vdW-DF3-opt2 predicts that La<sub>2</sub>BiBr<sub>2</sub> (R-3m) has an E<sub>exf</sub> of 13.3 meV/Å².